Calculations on Hf3TiN4 (Cmmm) with TPSS yield a N(E) within ~0.2 eV of E_F of 0.354 states/eV per atom.

With PW91, we obtain for AlNi (Pnma) a N(E) within ~0.2 eV of E_F of 0.381 states/eV per atom.

With PBE, we obtain for AuCo3Sn4 (C2/m) a N(E) within ~0.2 eV of E_F of 0.740 states/eV per atom.

Calculations on rock salt SeY (at p = 2 GPa) with vdW-DF-cx yield a N(E) within ~0.2 eV of E_F of 0.478 states/eV per atom and a mean Fermi speed of 8.805 10⁵ m/s.

With r²SCAN, we obtain for AlAuSe2 (P3m1) (constrained to the AuGaSe2 lattice) a N(E) within ~0.2 eV of E_F of 0.159 states/eV per atom and a mean Fermi speed of 3.529 10⁵ m/s.

With WC, we obtain for CoCuSbAs (P3m1) a N(E) within ~0.2 eV of E_F of 0.662 states/eV per atom and a mean Fermi speed of 4.504 10⁵ m/s.

Calculations on AgCuSn (I4/mmm) (+2% uniaxial strain along [110]) with revTPSS yield a N(E) within ~0.2 eV of E_F of 0.329 states/eV per atom.

Measurements on CV (Fm-3m) find a shear modulus of 163 GPa (polycrystal, 298 K) and a Young's modulus of 430 GPa (cubic). With PBE, we obtain for cubic CV a N(E) within ~0.2 eV of E_F of 0.577 states/eV per atom, a mean Fermi speed of 4.592 10⁵ m/s, a shear modulus (VRH average) of 210.8 GPa, a Hill-averaged Young's modulus of 513.8 GPa, an elastic constant C11 of 643.7 GPa and an elastic constant C12 of 135.0 GPa.

Calculations on MoO5W (I4mm) (constrained to the SnWO5 lattice) with PBEsol yield a N(E) within ~0.2 eV of E_F of 0.429 states/eV per atom.

Calculations on HfPtSi4 (Amm2) with PBEsol yield a N(E) within ~0.2 eV of E_F of 0.476 states/eV per atom.

Calculations on O6SrTi3 (P4/mmm) with TPSS yield a N(E) within ~0.2 eV of E_F of 0.299 states/eV per atom, a degree of spin polarisation around E_F of 68.22 % and a highest spin moment of any atom of 1.581 μ_B.

Calculations on CrGa2Mn (Fm-3m) with PBE yield a N(E) within ~0.2 eV of E_F of 0.545 states/eV per atom, a mean Fermi speed of 3.756 10⁵ m/s, a degree of spin polarisation around E_F of -53.80 % and a highest spin moment of any atom of 2.627 μ_B.

With PBE, we obtain for ordered Nb0.5Ta0.5 (P4/mmm) a N(E) within ~0.2 eV of E_F of 1.202 states/eV per atom and a mean Fermi speed of 5.407 10⁵ m/s.

With LDA, we obtain for ReSTe (P-6m2) a N(E) within ~0.2 eV of E_F of 0.874 states/eV per atom.

With r²SCAN, we obtain for LaRhSi3 (I4mm) a N(E) within ~0.2 eV of E_F of 0.340 states/eV per atom.

Calculations on a two-dimensional crystal of FeS (+1.5% in-plane uniaxial strain perpendicular to the shortest lattice vector, other dimensions fixed) with PBEsol yield a N(E) within ~0.2 eV of E_F of 0.494 states/eV per atom, a ΔE vs. the undeformed cell of 1.168 meV per atom and a uniaxial stress (tension positive) of 1.129 N/m.